DFT results

| Crystal | Space group | System | Theory | Remark | Surface energy [J/m2] |
|---|---|---|---|---|---|
| Sc3RhAu2 (101) surface | P4/mmm | 9.4 Å thick layer | HSE | doubtful: it includes the strain energy of another functional's geometry | 1.58 |
| Cs2MoOBr5 | I4mm | (100) surface, 7.5 Å film | r²SCAN+D3(BJ) | doubtful: it includes the strain energy of another functional's geometry | 0.15 |
| IrSbS | Pca21 | (100) surface, 6.0 Å film | HSE | - | 1.22 |
| Sc3Ir2Ni (101) surface | P4/mmm | 12.0 Å thick layer | r²SCAN | - | 2.18 |
| BaPtSi3 (100) surface | I4mm | 6.6 Å thick layer | GAM | doubtful: it includes the strain energy of another functional's geometry | 0.69 |
| Ca2AuBi (110) surface | Fm-3m | 5.3 Å thick layer | vdW-DF2 | doubtful: it includes the strain energy of another functional's geometry | 0.47 |
| Ag5Se | P-62m | (10-10) surface, 8.7 Å film | HISS | doubtful: it includes the strain energy of another functional's geometry | 0.55 |
| Mg7Sn (100) surface | I4/mmm | 4.5 Å thick layer | BEEF-vdW | doubtful: it includes the strain energy of another functional's geometry | 0.76 |